formula, symmetry, system, method, result
AgCu2Al, No. 160, on the lattice of CoCu2Al, DFT (PBEsol), "density of states within about 0.2 eV of the Fermi energy 0.254 states/eV per atom; ⟨v_F⟩ 8.328 10⁵ m/s; direction-averaged Drude plasma frequency 6.960 eV; bare in-plane plasma frequency ω_p,ab 6.620 eV; unscreened plasma frequency along c 7.594 eV; product of resistivity and electron mean free path, averaged over directions 9.993 10⁻¹⁶ Ω m²"
Ta2Nb4C3, No. 8, -, WC, density of states within about 0.2 eV of the Fermi energy 0.323 states/eV per atom
Be2Ta, Fd-3m, at 6 GPa, PW91, density of states within about 0.2 eV of the Fermi energy 0.649 states/eV per atom
HfNbTi2Si4, No. 47, -, r2SCAN meta-GGA, density of states within about 0.2 eV of the Fermi energy 0.518 states/eV per atom
TiVO4, No. 65, "-2.4% biaxial strain in the (100) plane, other dimensions held", DFT (PBE), density of states within about 0.2 eV of the Fermi energy 0.421 states/eV per atom; spin polarisation near the Fermi level 98.69 %; largest atomic spin magnetic moment 1.051 μ_B
PtPdSi2, No. 31, -1% biaxial strain in the (001) plane, DFT (PBE), density of states within about 0.2 eV of the Fermi energy 0.285 states/eV per atom; strain energy E_s 2.203 meV per atom; mean biaxial stress (tension positive) -2.269 GPa
B2 CoAl, No. 221, -, revPBE, density of states within about 0.2 eV of the Fermi energy 0.411 states/eV per atom; ⟨v_F⟩ 3.173 10⁵ m/s; largest atomic spin magnetic moment 0.000 μ_B
Ba2NiMoSe6, Fm-3m, -, WC, density of states within about 0.2 eV of the Fermi energy 0.822 states/eV per atom; spin polarisation near the Fermi level 19.45 %